{"formula": "amorphous InGaZnO4 of low density (4.75 g/cm³)", "case": "Ga atom (neighbours O at 1.81, 1.83, 1.86 and 1.94 Å; nearest metal Zn at 2.90 Å; 2.38 Å from the defect) at interstitial H (charge +1; as a hydroxyl; nearest metals Ga at 2.4 Å, Ga at 2.6 Å, Zn at 2.7 Å, Zn at 2.9 Å and In at 3.2 Å)", "xc": "r²SCAN", "remark": "not checked against measurements; a learned potential made the glass; without the cell's charged background, about 0.2 eV higher per unit of positive charge; with the core hole its sign may differ", "initial-state Ga 1s binding-energy shift (relative to its element's mean in the defect-free film) [eV]": 0.33, "initial-state Ga 1s binding-energy shift (relative to the same atom without the defect) [eV]": 0.54}